When Si_Mo at the (112)[1-10] symmetric tilt grain boundary in C11b MoSi2 (one antisite atom per 0.82 nm²) is calculated with r²SCAN (remark: not checked against measurements), the free-surface segregation energy of an antisite atom from a substitutional site in bulk MoSi2 to its most stable site on either fracture surface (negative if bound) is -4.30 eV.
When Cl substituting for Mo at the coincidence interface of tetragonal MoSi2(110) with Ru(0001) (one solute atom per 1.24 nm², matched at 7:19 surface cells, rotated by 4.2°, Ru strained by 1.6% and 1.3%) is calculated with r²SCAN (remark: not checked against measurements; an idealized interface, with no sites tried inside the Ru; the conductor would break within itself first), the free-surface segregation energy (substitutional, bulk MoSi2 reference, solute on the MoSi2 fracture face, negative = binding) is -6.71 eV.
When Ru_Si at the coincidence interface of tetragonal MoSi2(110) with 3C-SiC(111) terminated by Si (one solute atom per 0.71 nm², matched at 4:9 surface cells, rotated by 0.1°, SiC strained by -2% and -2.3%) is calculated with r²SCAN (remark: not checked against measurements; an idealized interface, with no sites tried inside the SiC; may not be fully relaxed), the free-surface segregation energy (substitutional, bulk MoSi2 reference, solute on the MoSi2 fracture face, negative = binding) is -3.29 eV.
When P-on-Si substitution at the tetragonal-MoSi2(110)/α-quartz-SiO2(0001) coincidence interface, O-terminated on the SiO2 side (one solute atom per 1.59 nm², matched at 9:7 surface cells, rotated by 19°, SiO2 strained by 4.4% and 4%) is calculated with r²SCAN (remark: not checked against measurements; an idealized interface, with no sites tried inside the SiO2; the partner has distorted; the conductor would break within itself first; the fracture surfaces are metastable; the bare oxygen-rich face may have a lower form), the free-surface segregation energy (substitutional, bulk MoSi2 reference, solute on the MoSi2 fracture face, negative = binding) is -1.84 eV.